Calculated properties

crystal & system & theory & remark & lattice thermal conductivity κ$_L$ at 300 K for a boundary mean free path of 20 nm [W m-1 K-1] & lattice thermal conductivity κ$_L$ at 300 K for a boundary mean free path of 100 nm [W m-1 K-1] & lattice thermal conductivity κ$_L$ at 300 K for a boundary mean free path of 1000 nm [W m-1 K-1] \\
\hline
beta-carborundum & substitutional aluminum on the silicon site, net charge -1 per defect, number density 1 x 10^20/cm^3, scattering by free charge carriers excluded & HSE06 (partly with r2SCAN force constants) + T-matrix and Boltzmann transport & the same calculation in r2SCAN missed its lab check on dopants that give free carriers; the defect's scattering is probably a little low & 37.1 & 106 & 249 \\